DFT results

With r2SCAN+rVV10, we obtain for the reaction [C4H9S]* + Y(MeCp)3 → MeCp* + [C4H9S]Y(MeCp)2 (Y(MeCp)3 = tris(methylcyclopentadienyl)yttrium) at a full inhibitor layer of butanethiol (bound by BuSH + OH* → C4H9S* + H2O; 3.3 per nm²) on amorphous HfO2 with 6.7 OH per nm² (1.19 nm² cell) (remark: not checked against measurements; one patch of a glass that a learned potential made) an overall energy change of reaction from isolated reactants to isolated products of 1.12 eV.
Calculations on the reaction O-H* + Ru(EtCp)2 → O-Ru(EtCp)* + EtCpH (Ru(EtCp)2 = bis(ethylcyclopentadienyl)ruthenium) at a full inhibitor layer of 3-hexyne (bound by hexyne + H* → C6H11*; 3.1 per nm²), less one molecule per cell, on TiN(111) with a full monolayer of O at the next-layer N lattice sites and 1/3 ML H bonded to O (1.62 nm² periodic slab model) with rev-vdW-DF2//r2SCAN+rVV10 (remark: not checked against measurements) yield a ΔE$_{r}$ for forming the adsorbed products from the non-interacting reactants of 1.71 eV and an overall energy change of reaction from isolated reactants to isolated products of 1.63 eV.
Calculations on the reaction MoOCl4 → MoOCl4* (with its Mo=O added across a bond of the surface's Si, which opens) on low-cristobalite SiO$_{2}$(101) carrying 4.9 surface-bound OCH$_{3}$ species per nm² (1.63 nm² periodic slab model) with rev-vdW-DF2//r2SCAN+rVV10 (remark: not checked against measurements) yield a ΔE$_{r}$ for forming the adsorbed products from the non-interacting reactants of 1.12 eV.